Calculated properties

| Crystal | Case | Method | Remark | Activation barrier (from the adsorbed state) [eV] | Transition-state energy (relative to the separated reactants) [eV] | Reverse barrier [eV] |
|---|---|---|---|---|---|---|
| Si(100)-(2×1), with one H on each dimer atom | etch step (*Si)2(*SiH)Si(NH2) + H2O(g) → (*Si)2Si(NH2)(OH) + *SiH2 (H2O breaking the Si-Si dimer bond), 1.18 nm² cell | HSE06-D3(BJ)//r2SCAN+rVV10 with a ωB97M-V cluster correction | r2SCAN+rVV10 missed its lab check on barriers | 1.35 | 1.05 | 2.16 |
| β-Si<sub>3</sub>N<sub>4</sub>(0001) with 6.0 × 10¹⁴ OH/cm² and 6.0 × 10¹⁴ NH/cm² | etch step (*N)2(*NH)Si(OH) + H2O(g) → (*N)2Si(OH)2···*NH2 (H2O adding across the Si-N back bond (to *NH), with a neighbouring group of the surface as the proton's relay), 1.50 nm² surface cell | r2SCAN+rVV10 | this method missed its lab check on barriers; the surface is metastable, as it has a lower form | 1.81 | 1.17 | 0.28 |